Simulation summary

DFT-HSE06 run on baddeleyite-type HfO₂, S–Zr defect pair (S_O–Zr_Hf), charge -1, spin 1/2, on the O site with 3 Hf at a mean 2.08 Å, about C1 symmetry, nucleus: Zr with 6 O at 2.18 to 2.28 Å and 1 S at 2.40 Å, part of the defect and with the most spin finished: atomic spin population (Voronoi partitioning) = 0.481 electrons, site-projected net spin of s character (PAW sphere) = 0.039 electrons, p contribution to the site's PAW-sphere spin magnetisation = -0.001 electrons, integrated d spin density inside the atomic PAW sphere = 0.357 electrons, f-orbital spin population in the atom's PAW sphere = 0.001 electrons
PBEsol on HSE06 geometries run on tetragonal rutile SnO₂, Cr substituting for Sn (Cr_Sn), charge +2, spin 1, about C2v symmetry, nucleus: Sn with 6 O at 2.05 to 2.16 Å, 3.73 Å from the atom with the most spin, mean of 4 alike finished: atomic spin population (Voronoi partitioning) = 0.002 electrons
DFT-HSE06 run on HfZrO₄ [Pc], Mg–W defect pair (Mg_Hf–W_Hf), polar orthorhombic phase, Hf and Zr in alternate (001) planes, charge -2, spin 1, about C1 symmetry, nucleus: W with 7 O at 2.02 to 2.29 Å, part of the defect and with the most spin finished: atomic spin population (Voronoi partitioning) = 1.518 electrons, site-projected net spin of s character (PAW sphere) = 0.071 electrons, p contribution to the site's PAW-sphere spin magnetisation = 0.005 electrons, integrated d spin density inside the atomic PAW sphere = 1.453 electrons, f-orbital spin population in the atom's PAW sphere = 0.001 electrons
r2SCAN on HSE06 geometries run on 4H-SiC, Hg substituting for Si (Hg_Si), 4H polytype, charge 0, spin 1, on the hexagonal site of Si, about Cs symmetry, nucleus: Hg with 4 C at 2.12 to 2.21 Å, part of the defect, 2.21 Å from the atom with the most spin finished: atomic spin population (Voronoi partitioning) = 0.202 electrons
PBEsol on HSE06 geometries run on zinc-blende GaP [F-43m], Au on Ga's site, charge -1, spin 1/2, about Cs symmetry, nucleus: Ga with 4 P at 2.35 to 2.38 Å, 5.87 Å from the atom with the most spin, mean of 2 alike finished: atomic spin population (Voronoi partitioning) = 0.019 electrons
DFT-HSE06 run on diamond cubic Si [Fd-3m], Bi on Si's site next to Te on Si's site, charge 0, spin 1/2, about C3v symmetry, nucleus: Si with 4 Si at 2.36 Å, 4.48 Å from the atom with the most spin, mean of 3 alike, the lower in isotropic coupling's size of 2 such (remark: probably depends on the cell's size) finished: atomic spin population (Voronoi partitioning) = 0.002 electrons, site-projected net spin of s character (PAW sphere) = 0.002 electrons
DFT-HSE06 run on rutile GeO₂, Tc substituting for Ge (Tc_Ge), charge -1, spin 1, about D2h symmetry, nucleus: Tc with 6 O at 2.00 to 2.01 Å, part of the defect and with the most spin finished: atomic spin population (Voronoi partitioning) = 1.625 electrons, site-projected net spin of s character (PAW sphere) = 0.006 electrons, p contribution to the site's PAW-sphere spin magnetisation = 0.004 electrons, integrated d spin density inside the atomic PAW sphere = 1.550 electrons, f-orbital spin population in the atom's PAW sphere = 0.001 electrons
DFT-HSE06 run on alpha-Al2O3 [R-3c], Hf on Al's site next to N on O's site, charge +1, spin 1/2, about C1 symmetry, nucleus: Al with 5 O at 1.81 to 2.04 Å and 1 N at 1.93 Å, 1.93 Å from the atom with the most spin finished: atomic spin population (Voronoi partitioning) = 0.000 electrons, site-projected net spin of s character (PAW sphere) = -0.003 electrons, p contribution to the site's PAW-sphere spin magnetisation = -0.003 electrons, integrated d spin density inside the atomic PAW sphere = 0.001 electrons
r2SCAN on HSE06 geometries run on cubic C [Fd3̄m], substitutional Co (Co_C), charge -1, spin 1, about C3v symmetry, nucleus: C with 4 C at 1.52 to 1.55 Å, 3.91 Å from the atom with the most spin, mean of 6 alike finished: atomic spin population (Voronoi partitioning) = 0.021 electrons
PBEsol on HSE06 geometries run on hafnon (HfSiO₄), N–Ti defect pair (N_O–Ti_Hf), charge 0, spin 1/2, about Cs symmetry, nucleus: Ti with 7 O at 2.01 to 2.27 Å and 1 N at 2.06 Å, part of the defect, 2.06 Å from the atom with the most spin finished: atomic spin population (Voronoi partitioning) = -0.016 electrons
PBEsol on HSE06 geometries run on diamond-cubic Ge [Fd-3m], Hg on Ge's site, at the measured lattice, charge 0, spin 1, about C3v symmetry, nucleus: Ge with 4 Ge at 2.44 to 2.46 Å, 4.01 Å from the atom with the most spin, mean of 6 alike (remark: the ground state is unsure; probably depends on the cell's size; sensitive to the k-mesh) finished: atomic spin population (Voronoi partitioning) = 0.033 electrons
DD-PBE0 on HSE06 geometries run on monoclinic ZrO2 [P21/c], Cl on O's site next to a vacancy of O, charge 0, spin 1/2, on the O site with 3 Zr at a mean 2.09 Å and the O site with 3 Zr at a mean 2.09 Å, about C1 symmetry, nucleus: Zr with 7 O at 2.06 to 2.25 Å, 3.36 Å from the atom with the most spin finished: atomic spin population (Voronoi partitioning) = 0.020 electrons
r2SCAN on HSE06 geometries run on hexagonal La₂O₃, Al–F defect pair (Al_La–F_O), charge 0, spin 1/2, on the O site with 6 La at a mean 2.73 Å, about C1 symmetry, nucleus: La with 7 O at 2.33 to 2.87 Å, 3.7 Å from the atom with the most spin (remark: the cell is far too small for this state) finished: atomic spin population (Voronoi partitioning) = 0.104 electrons
PBEsol on HSE06 geometries run on anatase TiO2 [I41/amd], Al on Ti's site next to F on O's site, charge +1, spin 1/2, about C1 symmetry, nucleus: Al with 5 O at 1.84 to 1.94 Å and 1 F at 1.90 Å, part of the defect, 1.94 Å from the atom with the most spin (remark: a lower, rearranged state exists) finished: atomic spin population (Voronoi partitioning) = -0.005 electrons
DD-PBE0 on HSE06 geometries run on hexagonal GaN, Ca–Mn defect pair (Ca_Ga–Mn_Ga), charge 0, spin 3/2, about Cs symmetry, nucleus: Ga with 4 N at 1.92 to 1.97 Å, 3.23 Å from the atom with the most spin, mean of 2 alike finished: atomic spin population (Voronoi partitioning) = 0.013 electrons
DD-PBE0 on HSE06 geometries run on cubic Y2O3 [Ia-3], Cu on Y's site, charge -1, spin 1/2, on the Y site with 6 O at a mean 2.28 Å, about C1 symmetry, nucleus: Y with 6 O at 2.24 to 2.37 Å, 4.06 Å from the atom with the most spin finished: atomic spin population (Voronoi partitioning) = 0.002 electrons